Calculated properties

Calculations on molybdic oxide (MoO₃) (space group I4/m) (temperature: 300) with r2SCAN+U yield a phonon thermal conductivity in the c direction at 300 K from the BTE with r2SCAN+U force constants of 8.80 W/m-K.
Calculations on In₅Ta₅O₄(CN₂)F₂₀ (space group P4mm) with HSE yield a magnetic moment of 0.00 μB per atom.